Si dangling bond (backed by two Si and one Ge) with added H near the interface of SiO2 on Si0.5Ge0.5(001) strained to Si, at a depth of 0.8 Å in the Si0.5Ge0.5 from interface 2 | r2SCAN meta-GGA (remark: one site in one model; a lower structure may be missing; the same calculation in HSE06 missed its lab check) | hydrogen binding energy relative to the interstitial 8.4 Å inside Si0.5Ge0.5, with the Fermi level at the valence band maximum of Si0.5Ge0.5 (positive if bound): 2.55 eV | energy to release H into an interstitial site 8.4 Å into Si0.5Ge0.5, Fermi level mid-gap in Si0.5Ge0.5: 2.41 eV | energy gained by moving H from an interstitial site 8.4 Å into Si0.5Ge0.5 to the bound site, E_F at the conduction-band edge of Si0.5Ge0.5: 1.99 eV